{"compound": "sodium iron chloride NaFeCl₁₄", "space_group": "P1", "method": "r2SCAN+rVV10", "CBM effective mass [m_0]": 13.00}
{"compound": "Na₂AmAtO₆", "space_group": "R3̄", "method": "r2SCAN", "CBM effective mass [m_0]": 1.90}
{"compound": "DyErSe2Br2", "space_group": "Pmm2", "method": "r2SCAN+rVV10", "CBM effective mass [m_0]": 0.94}
{"compound": "Fr₂LiPS₄", "space_group": "Fddd", "method": "r2SCAN+rVV10", "CBM effective mass [m_0]": 0.92}
{"compound": "VO₂F", "space_group": "P2₁2₁2₁", "method": "r2SCAN", "CBM effective mass [m_0]": 2.50}
{"compound": "holmium thulium yttrium nitride HoTm₂YN₄", "space_group": "P2/m", "method": "r2SCAN", "CBM effective mass [m_0]": 0.20}
{"compound": "sodium scandium vanadium bromide NaScVBr₆", "space_group": "P3̄1c", "method": "r2SCAN+U+rVV10", "CBM effective mass [m_0]": 9.10}
{"compound": "Ba5Bi2OSe", "space_group": "P4/mmm", "method": "r2SCAN+rVV10", "CBM effective mass [m_0]": 0.28}
{"compound": "C₁₂H₁₂Br₃N₂Sb", "space_group": "P1̄", "method": "r2SCAN+rVV10", "CBM effective mass [m_0]": 2.20}
{"compound": "C₂₆H₂₆F₆N₈O₆Si", "space_group": "P1̄", "method": "r2SCAN+rVV10", "CBM effective mass [m_0]": 7.10}
{"compound": "Ni5Te2O12", "space_group": "C2", "method": "r2SCAN+U", "CBM effective mass [m_0]": 15.00}
{"compound": "cesium rubidium potassium hydride Cs₄Rb₃KH₈", "space_group": "R3̄m", "method": "r2SCAN+rVV10", "CBM effective mass [m_0]": 0.51}
{"compound": "orthorhombic perovskite CaZrO₃", "method": "r2SCAN", "CBM effective mass [m_0]": 1.00}
{"compound": "C12H15N3S", "space_group": "P-1", "method": "r2SCAN+rVV10", "CBM effective mass [m_0]": 1.60}
{"compound": "thallium lead protactinium sulfide Tl₃Pb₂PaS₆", "space_group": "C2/m", "method": "r2SCAN+rVV10", "CBM effective mass [m_0]": 23.00}
{"compound": "Na₂AgAsS₄", "space_group": "I4̄", "method": "r2SCAN+rVV10", "CBM effective mass [m_0]": 1.10}
{"compound": "sodium cadmium fluoride NaCdF₄", "space_group": "P2₁/c", "method": "r2SCAN", "CBM effective mass [m_0]": 3.80}
{"compound": "ZnTi₂(PO₄)₃", "space_group": "R3̄c", "method": "r2SCAN+U", "CBM effective mass [m_0]": 19.00}
{"compound": "Cs3BaGe2Cl9", "space_group": "P-3m1", "method": "r2SCAN+rVV10", "CBM effective mass [m_0]": 0.65}
{"compound": "barium chromium oxide Ba₃CrO₆", "space_group": "Cmc2₁", "method": "r2SCAN", "CBM effective mass [m_0]": 19.00}
{"compound": "BaSnGe₃O₉", "space_group": "P6̄c2", "method": "r2SCAN", "CBM effective mass [m_0]": 0.40}
{"compound": "CoCr(PO₄)₂", "space_group": "P2₁/m", "method": "r2SCAN+U", "CBM effective mass [m_0]": 15.00}
{"compound": "cesium gadolinium cadmium selenide CsGdCdSe₃", "space_group": "Cmcm", "method": "r2SCAN+rVV10", "CBM effective mass [m_0]": 36.00}
{"compound": "C₁₄H₁₉NO₅", "space_group": "P1", "method": "r2SCAN+rVV10", "CBM effective mass [m_0]": 46.00}
{"compound": "In₄B₆O₁₅", "space_group": "R3", "method": "r2SCAN", "CBM effective mass [m_0]": 0.56}
{"compound": "rubidium niobium bromide RbNbBr₆", "space_group": "F4̄3m", "method": "r2SCAN+rVV10", "CBM effective mass [m_0]": 1.50}
{"compound": "thallium uranium telluride Tl₅UTe₅", "space_group": "P1̄", "method": "r2SCAN+rVV10", "CBM effective mass [m_0]": 2.70}
{"compound": "thallium cobalt manganese chloride Tl₂CoMnCl₆", "space_group": "P1̄", "method": "r2SCAN+U", "CBM effective mass [m_0]": 17.00}
{"compound": "Na₄AlSbO₆", "space_group": "C2", "method": "r2SCAN", "CBM effective mass [m_0]": 0.42}
{"compound": "rubidium thallium mercury chloride RbTlHgCl₄", "space_group": "P2₁/m", "method": "r2SCAN+rVV10", "CBM effective mass [m_0]": 1.40}
{"compound": "chromium uranium vanadium oxide Cr₂UVO₈", "space_group": "Cmmm", "method": "r2SCAN+U", "CBM effective mass [m_0]": 1.70}
{"compound": "bismuth cadmium indium sulfide BiCdInS₄", "space_group": "Imma", "method": "r2SCAN+rVV10", "CBM effective mass [m_0]": 0.25}